{"formula": "clean (100) surface of TiN", "case": "reaction Mo(NtBu)2(NMe2)2 → Mo(NtBu)2(NMe2)* + NMe2* (Mo(NtBu)2(NMe2)2 = bis(tert-butylimido)bis(dimethylamido)molybdenum) at a full inhibitor layer of 3-hexyne (bound by hexyne → C6H9* + ½ H2; 2.8 per nm²), less one molecule per cell,, cell footprint 1.78 nm², gas pressure set to 10 Pa", "xc": "transition-state theory on r2SCAN+rVV10", "remark": "not checked against measurements; a product has no bond to the surface, and might desorb; from a constrained structure, not a true saddle; the product can fall back, so it assumes a further step that takes 1 s; with estimated vibrations", "log10 of the net rate per site in s⁻¹, ignoring competing reactions (150 °C)": -14.4, "log10 of the net rate per site in s⁻¹, ignoring competing reactions (250 °C)": -15.3, "log10 of the net rate per site in s⁻¹, ignoring competing reactions (350 °C)": -15.9}